Simulation summary

With scalar-relativistic r²SCAN, we obtain for an isolated neutral As–Ba atom pair (lowest electronic state found) an excitation energy from the lowest to the next electron configuration found at 1.3 Å of 0.06 eV, an excitation energy from the lowest to the next electron configuration found at 1.4 Å of 0.28 eV, an excitation energy from the lowest to the next electron configuration found at 1.5 Å of 0.58 eV, an excitation energy from the lowest to the next electron configuration found at 1.6 Å of 0.82 eV and an excitation energy from the lowest to the next electron configuration found at 2.4 Å of 0.67 eV.
Calculations on H2 adsorbed on a full inhibitor layer of 1,2,4-triazole (bound by triazole + OH* → C2H2N3* + H2O; 2.7 per nm²) on a-Al2O3 (7.2 OH/nm²) (1.11 nm² cell) with r²SCAN+rVV10 (remark: this method missed its lab check on layers' densities and losses; one patch of a glass that a learned potential made; the slab has a lower form) yield a non-dissociative adsorption energy (negative if bound) of -0.08 eV.
Calculations on the reaction MoO2Br2 → MoOBr2* + O* on bare (110) face of molybdenum (1.12 nm² cell, gas at 10 Pa) with transition-state theory on optB88-vdW//r²SCAN+rVV10 (remark: r2SCAN+rVV10 missed its lab check on sticking probabilities; a higher saddle may lie on the way; a structure isn't fully relaxed; an unconfirmed saddle; the adsorbed molecule has a nearly broken bond; with estimated vibrations) yield a log10 of the forward rate constant from the adsorbed state (s⁻¹) at 250 °C of 11.6.
Calculations on wurtzite-type AlN with calcium substituted on 25% and titanium on 25% of the cation sites (stress-free, one quasi-random Al24Ca12Ti12N48 cell) with r²SCAN+rVV10 yield a mass density of 3.337 g cm⁻³, an effective polar phonon frequency perpendicular to the c axis of 553 cm⁻¹ and an effective IR-active phonon frequency for E ∥ c of 473 cm⁻¹.
With PBE0-D3(BJ)/SMD//B3LYP-D4, we obtain for the cleavage of the Si–O bond by aqueous HF2⁻ in the SiF3-OSiF3 cluster model of SiO2 (3 further explicit waters, etchant at 1 mol/L, associative path) (remark: this method missed its lab check; no saddle was found, so a constrained structure stands in for it) a G(TS1) − G(separated reactants) for Si–O bond formation with H transfer at 25 °C of 60.9 kJ/mol.
Calculations on an O vacancy near the interface of Si2N2O on Si(001) (0.5 Å into the amorphous Si2N2O from interface 2, at a site bonded to 2 Si) with DFT-HSE06 (remark: one site in one model) yield a net magnetic moment (spin only) in charge state 0 of 0.00 μ_B and a shortest Si-Si distance across the vacancy in charge state 0 of 2.36 Å.
With r²SCAN with HSE06 band edges, we obtain for As on Si's site in HfSiO4 (space group I41/amd) (in the growth that favours it most, with chemical potentials relative to the elements of -0.76 eV for As and -6.1 eV for Si) (remark: not checked against measurements) an energy of formation for net charge +1 with the electron chemical potential at the VBM of -2.76 eV, an energy of formation for net charge 0 with the electron chemical potential at the VBM of 1.79 eV, an energy of formation for net charge -1 with the electron chemical potential at the VBM of 5.86 eV and an E_form (E_F at midgap) of 0.86 eV.
With r²SCAN+rVV10, we obtain for a surface Si atom (bonded to 3 O, and to Ge of the adsorbate; 1.7 Å below the adsorbate-free surface's top heavy atom) beside reacted GeH2 (turned into GeH3O (with OH from the slab, on Si)) on (101)-oriented α-cristobalite SiO2 with a single-silanol surface concentration of 4.9 × 10¹⁴ cm⁻² (coverage 0.61 per nm²) (remark: other products may be lower) a d_min(Si–O) of 1.62 Å, a maximum Si–O bond length of 1.63 Å and a bond length between surface Si and adsorbate Ge of 2.38 Å.
With TASK, we obtain for a Ge dangling bond (backed by three Ge) near the interface of GeO2 on Ge(111) (1.0 Å into the Ge from interface 1) (remark: one site in one model; the same calculation in HSE06 failed its lab check on Si and SiC) an E_t − E_v (0/-1), Ge of 0.03 eV.
With DFT-r2SCAN, we obtain for Mn at the coincidence interface of Ir(111) with Ti-terminated TiN(111) (one solute atom per 1.02 nm², matched at 16:13 surface cells, rotated by 13.9°, TiN strained by 0.8% and 0.8%) (remark: not checked against measurements; an idealized interface, with no sites tried inside the TiN) a minimum segregation energy over all sites, relative to a substitutional site in bulk Ir (negative if bound) of -0.04 eV.
Calculations on an isolated neutral Ca–As atom pair (lowest electronic state found, relative to the separate atoms) with scalar-relativistic LDA (remark: not checked against measurements) yield an E_int at R = 0.5 Å of 1203.1 eV, an E_int at R = 0.6 Å of 660.9 eV, an E_int at R = 0.7 Å of 398.6 eV, an E_int at R = 0.8 Å of 256.1 eV, an E_int at R = 0.9 Å of 168.0 eV and an E_int at R = 1 Å of 110.0 eV.
With DFT-r2SCAN, we obtain for a free-standing 0.21 nm thick (110) film of IrAl (space group Pm-3m) (1 atomic layer, 300 K, current along [001]) (remark: not checked against measurements; magnetic here, unlike the bulk, perhaps spuriously) a ballistic Landauer conductance per unit width at μ − E_F = -0.2 eV of 3.97 G₀/nm, a ballistic Landauer conductance per unit width at μ − E_F = -0.1 eV of 3.96 G₀/nm, a ballistic Landauer conductance per unit width at μ − E_F = +0.1 eV of 3.86 G₀/nm and a ballistic Landauer conductance per unit width at μ − E_F = +0.2 eV of 3.78 G₀/nm.
Calculations on Cr on B's site in zinc-blende BP (space group F-43m) (neutral, 3 unpaired electrons, 1e20 defects/cm³, 300 K, relaxation-time approximation) with PBEsol (partly with r²SCAN force constants) + T-matrix and Boltzmann transport (remark: the same calculation in r2SCAN missed its lab check; leaves out scattering by the defect's spin or reorientation; rough, as its electronic state depends on the k-points; sensitive to a small gap between the defect's levels) yield a frequency below which phonons carry 50% of the heat of 7.2 THz and a phonon mean free path at 50% cumulative thermal conductivity of 48 nm.
With RPBE//r²SCAN+rVV10, we obtain for the etch step CH3F(g) → CH3 (on 3 Co) + F (on 3 Co) (CH3F breaking its C-F bond) on bare Co(0001) (0.84 nm² cell) (remark: not checked against measurements) a reactant adsorption energy before reaction (negative means binding) of 0.21 eV and a ΔE from the separated reactants to the product of -0.56 eV.
With HSE06-D3(BJ)//r²SCAN+rVV10, we obtain for the reaction H* + Br* → HBr(g) (recombinative desorption) at the two atoms of one dimer (Si-H and Ge-Br) on otherwise H-saturated Si(001)(2×1) (2.36 nm² cell) (remark: not checked against measurements) a ΔE to the non-interacting products (reaction energy) of 2.71 eV, a reaction energy ΔE before by-product desorption, products adsorbed of 2.44 eV and a ΔE_des of the gaseous product of 0.28 eV.
Calculations on Ru(0001), with a quarter layer of O in hcp hollows (2×2), after adsorbing 7.9 F per nm² (1.01 nm² cell) with rev-vdW-DF2//r²SCAN+rVV10 (remark: r2SCAN+rVV10 missed its lab check on level shifts) yield a work function Φ of 7.29 eV and a change in work function from the unmodified surface of 1.85 eV.